Calculated properties

molybdenum monocarbide (space group P-6m2), vacancy-mediated migration of W, on the Mo sublattice, in a pair with one Mo vacancy / r²SCAN (remark: not checked against measurements; activation energies built on it missed their lab check) / migration barrier (within the (001) plane): 3.40 eV / upper bound on the migration barrier (in all three dimensions): 3.55 eV / top of the highest hop in which the guest moves (above the lowest guest-vacancy pair): 3.40 eV
(100) twin-boundary diffusion of the O vacancy in monoclinic HfO2, in the 0 charge state / GGA-PBEsol (remark: the same calculation in r2SCAN missed its lab check) / migration barrier (along [010]): 2.28 eV
Si2N2O (space group Cmc21), Sb migration by the interstitial mechanism, path: the lowest for long-range travel along one line, charge -1 / HSE (remark: not checked against measurements) / migration barrier: 0.76 eV
diffusion of the pair of substitutional C and a vacancy on Si sites along the (011) twin boundary in MnP-type NiSi / r²SCAN (remark: not checked against measurements) / migration barrier (along [100]): 1.49 eV / migration barrier (along [01-1]): 1.39 eV / migration barrier in the easiest direction minus the bulk's: 0.55 eV / migration barrier in the easiest direction minus the bulk's, plus the segregation energy: -0.17 eV
palladium silicide (space group P-62m), vacancy-mediated migration of Cu, on the Pd sublattice, in a pair with one Pd vacancy / RPBE on r2SCAN geometries (remark: not checked against measurements; activation energies built on it missed their lab check) / migration barrier (along [001]): 0.80 eV / upper bound on the migration barrier (in all three dimensions): 0.84 eV / top of the highest hop in which the guest moves (above the lowest guest-vacancy pair): 0.73 eV
titanium carbide (space group Fm-3m), interstitial Nb diffusion / PBEsol on r2SCAN geometries (remark: not checked against measurements) / migration barrier (in all three dimensions): 2.77 eV / solution energy at the highest saddle (against bulk Nb): 10.86 eV / energy of the true interstitial above the lowest form, where it takes a host atom's site: 1.21 eV / migration barrier as a true interstitial, never resting on a host atom's site: 1.56 eV
hafnium carbide (space group Fm-3m), interstitial Na diffusion / RPBE on r2SCAN geometries (remark: not checked against measurements) / migration barrier (in all three dimensions): 1.07 eV / solution energy at the highest saddle (against bulk Na): 10.01 eV
ZrC (space group Fm-3m), Sb migration by the vacancy mechanism, on Zr's site, paired with a vacancy of Zr / RPBE on r2SCAN geometries (remark: not checked against measurements; a lower path may be missing; activation energies built on it missed their lab check) / migration barrier (in all three dimensions): 5.08 eV / top of the highest hop in which the guest moves (above the lowest guest-vacancy pair): 3.19 eV
platinum dialuminide (space group Fm-3m), vacancy-mediated migration of Ag, on the Al sublattice, in a pair with one Al vacancy / PBEsol on r2SCAN geometries (remark: not checked against measurements; activation energies built on it missed their lab check) / migration barrier (in all three dimensions): 0.90 eV / top of the highest hop in which the guest moves (above the lowest guest-vacancy pair): 0.59 eV
dinickel silicide (space group Pnma), vacancy-mediated migration of Zr, Ni sublattice, paired with V_Ni, lattice parameters b < a < c / optB86b-vdW on r2SCAN geometries (remark: not checked against measurements; an upper bound; activation energies built on it missed their lab check) / migration barrier (along [100]): 1.73 eV / upper bound on the migration barrier (within the (001) plane): 1.87 eV / upper bound on the migration barrier (in all three dimensions): 2.03 eV / top of the highest hop in which the guest moves (above the lowest guest-vacancy pair): 1.66 eV
diniobium nitride (space group P-31m), vacancy-mediated migration of Ge, on the Nb sublattice, in a pair with one Nb vacancy / RPBE on r2SCAN geometries (remark: not checked against measurements; activation energies built on it missed their lab check) / migration barrier (within the (001) plane): 3.15 eV / upper bound on the migration barrier (in all three dimensions): 3.15 eV / top of the highest hop in which the guest moves (above the lowest guest-vacancy pair): 0.77 eV
TiSi (space group Pnma), Mg migration by the interstitial mechanism, axes b < c < a / PBEsol on r2SCAN geometries (remark: not checked against measurements) / migration barrier (along [010]): 1.64 eV / migration barrier (in all three dimensions): 1.70 eV / solution energy at the highest saddle (against bulk Mg): 7.19 eV / energy of the true interstitial above the lowest form, where it takes a host atom's site: 0.23 eV / migration barrier as a true interstitial, never resting on a host atom's site: 1.41 eV
nickel disilicide (space group Fm-3m), interstitial Ta diffusion / r²SCAN (remark: not checked against measurements; a lower path may be missing) / migration barrier (in all three dimensions): 5.37 eV / solution energy at the highest saddle (against bulk Ta): 6.06 eV
ZrB2 (space group P6/mmm), Re migration by the interstitial mechanism / optB86b-vdW on r2SCAN geometries (remark: not checked against measurements) / migration barrier (within the (001) plane): 2.77 eV / migration barrier (in all three dimensions): 2.97 eV / energy of the true interstitial above the lowest form, where it takes a host atom's site: 1.43 eV / migration barrier as a true interstitial, never resting on a host atom's site: 1.39 eV
B1 zirconium nitride, Zr-vacancy-assisted migration of Zr-site In, path: the lowest for long-range travel / RPBE (remark: not checked against measurements) / migration barrier: 4.04 eV
diffusion of the Al self-interstitial along the coincidence interface of NiAl(110) with N-terminated wurtzite AlN(000-1), 8:11 heterointerface supercell, azimuthal angle 12.4°, misfit strain of 3.7% and -2.7% accommodated in AlN / RPBE (remark: the same calculation in r2SCAN missed its lab check; an idealized interface; the defect's lowest form includes an antisite, and might come apart; a path might leave an antisite behind; may depend on the cell's width) / migration barrier (along [001]): 2.32 eV / migration barrier in the easiest direction minus the bulk's: 1.36 eV / migration barrier in the easiest direction minus the bulk's, plus the segregation energy: -3.34 eV
MoP (space group P-6m2), Pt migration by the vacancy mechanism, on P's site, paired with a vacancy of P / PBEsol on r2SCAN geometries (remark: not checked against measurements; activation energies built on it missed their lab check) / migration barrier (within the (001) plane): 1.71 eV / upper bound on the migration barrier (in all three dimensions): 3.92 eV / top of the highest hop in which the guest moves (above the lowest guest-vacancy pair): 1.44 eV
diffusion of the Ru vacancy along the coincidence interface of RuAl(110) with O-terminated α-quartz SiO2(0001), 10:6 heterointerface supercell, azimuthal angle 0°, misfit strain of 1.1% and -1% accommodated in SiO2 / r²SCAN (remark: this method missed its lab check; an idealized interface; the host has moments that may be an artifact; not relaxed in its magnetic state; may depend on the cell's width; the interface was relaxed in a higher electronic state) / migration barrier (along [1-10]): 2.69 eV / migration barrier in the easiest direction minus the bulk's: 0.59 eV / migration barrier in the easiest direction minus the bulk's, plus the segregation energy: -2.08 eV
diffusion of the interstitial H along the coincidence interface of tetragonal WSi2(110) with Ta-terminated WC-type TaN(0001), 4:9 heterointerface supercell, azimuthal angle 0.2°, misfit strain of 3.1% and 2.3% accommodated in TaN / RPBE (remark: the same calculation in r2SCAN missed its lab check; an idealized interface) / migration barrier (along [-111]): 0.65 eV / migration barrier (in the plane, perpendicular to [-111]): 0.65 eV / migration barrier in the easiest direction minus the bulk's: 0.34 eV / migration barrier in the easiest direction minus the bulk's, plus the segregation energy: -1.01 eV
hafnium (space group P63/mmc), vacancy-mediated migration of Zr, on the Hf sublattice, in a pair with one Hf vacancy / optB86b-vdW on r2SCAN geometries (remark: not checked against measurements) / migration barrier (in all three dimensions): 0.94 eV / top of the highest hop in which the guest moves (above the lowest guest-vacancy pair): 0.72 eV / solute-vacancy binding energy (positive if they attract): 0.03 eV
zinc-blende ZnS (space group F-43m), interstitial Li diffusion, path: the lowest for long-range travel, charge +1 / r²SCAN (remark: not checked against measurements) / migration barrier: 0.59 eV / migration volume (positive if pressure raises the barrier): 1.4 Å³ / slope of the migration barrier with tensile biaxial strain in the (001) plane: -6 meV/% / slope of the migration barrier with tensile strain under uniaxial stress along [110] (minimum over orientations): -11 meV/% / slope of the migration barrier with tensile strain under uniaxial stress along [110] (maximum over orientations): 5 meV/%
tungsten carbide (space group P-6m2), vacancy-mediated migration of Hf, on the W sublattice, in a pair with one W vacancy / r²SCAN (remark: not checked against measurements; activation energies built on it missed their lab check) / migration barrier (within the (001) plane): 3.91 eV / upper bound on the migration barrier (in all three dimensions): 4.04 eV / top of the highest hop in which the guest moves (above the lowest guest-vacancy pair): 2.19 eV
tungsten disilicide (space group I4/mmm), interstitial vanadium diffusion / RPBE on r2SCAN geometries (remark: not checked against measurements) / migration barrier (within the (001) plane): 0.94 eV / migration barrier (in all three dimensions): 1.95 eV
diffusion of the F interstitial or interstitialcy along the (11-21) twin boundary in WC-type TaN / r²SCAN (remark: not checked against measurements) / migration barrier (along [1-100]): 1.87 eV / migration barrier (along [11-2-6]): 1.98 eV / migration barrier in the easiest direction minus the bulk's: -1.99 eV / migration barrier in the easiest direction minus the bulk's, plus the segregation energy: -3.10 eV